Cs3EuSb2O6 [No. 164] by r2SCAN meta-GGA => magnetization M 0.50 μB/atom
AcFeN2 [No. 152] by r2SCAN meta-GGA => magnetization M 0.00 μB/atom
Fr4AmO5 [No. 5] by r2SCAN meta-GGA => magnetization M 0.00 μB/atom
NaMnIn2Cl5 [No. 36] by r2SCAN+U+rVV10 => magnetization M 0.00 μB/atom
Li3Co3MnO8 [No. 12] by r2SCAN+U => magnetization M 0.00 μB/atom
UGeCl6 [No. 148] by r2SCAN+U => magnetization M 0.25 μB/atom
Mg2ZnRuO6 [No. 146] by r2SCAN meta-GGA => magnetization M 0.20 μB/atom
LaRh4O8 [No. 12] by r2SCAN meta-GGA => magnetization M 0.08 μB/atom
CrFeCo6 [P-6m2] by r2SCAN meta-GGA => magnetization M 1.13 μB/atom
CrMn2Ru3 [No. 15] by r2SCAN meta-GGA => magnetization M 0.00 μB/atom
Fe2IrSi [No. 99] by r2SCAN meta-GGA => magnetization M 1.26 μB/atom
V3Pd4 [P6/mmm] by r2SCAN meta-GGA => magnetization M 0.00 μB/atom
V3Fe [No. 123] by r2SCAN meta-GGA => magnetization M 0.04 μB/atom
Cr3Pd12Ga [P4/mmm] by r2SCAN meta-GGA => magnetization M 0.00 μB/atom
Rb3ScNp2Te6 [C2/m] by r2SCAN+rVV10 => magnetization M 0.67 μB/atom
CoPt12In3 [No. 123] by r2SCAN meta-GGA => magnetization M 0.22 μB/atom
Sc2BiTe [No. 160] by r2SCAN+rVV10 => magnetization M 0.16 μB/atom
Li2Tl3NpF9 [No. 164] by r2SCAN meta-GGA => magnetization M 0.20 μB/atom
NaIn2UCl6 [R3] by r2SCAN+U => magnetization M 0.30 μB/atom
Y2Ni3RuP4 [No. 115] by r2SCAN meta-GGA => magnetization M 0.05 μB/atom
Li2HgAlF8 [No. 65] by r2SCAN meta-GGA => magnetization M 0.00 μB/atom
CrFeP [No. 11] by r2SCAN meta-GGA => magnetization M 0.00 μB/atom
CoRuZnGa [I-4m2] by r2SCAN meta-GGA => magnetization M 0.00 μB/atom
CdNpVO6 [No. 15] by r2SCAN+U => magnetization M 0.00 μB/atom